First-principles data

Compound  Space group  System  Theory  Remark  Work function Φ [eV]
FePd3Au  C2/c  (001)-oriented surface, 9.0 Å slab  r2SCAN  -  4.9
CoNi3Cu2  P3m1  (11-20)-oriented surface, 4.9 Å slab  r²SCAN+rVV10  -  4.4
HfVS2Se2  -  neutral Vac(Hf) in a sheet, cell size N_atoms = 36  LDA  -  5.8
Mg2ScPd  F-43m  (110) surface, 4.7 Å film  r2SCAN  -  3.8
ScAuAg  P4/mmm  (110)-oriented surface, 7.4 Å slab  r²SCAN+SOC  -  4.1
Sc2CoSi2  C2/m  (010)-oriented surface, 3.9 Å slab  HSE06  -  3.9
D019 WIr3  P63/mmc  (10-10)-oriented surface, 19.0 Å slab  HISS  -  5.2
Au2In3  P63/mmc  (0001)-oriented surface, 6.6 Å slab  PBEsol  doubtful: the k-mesh, or the interpolation on it, may be too coarse  3.9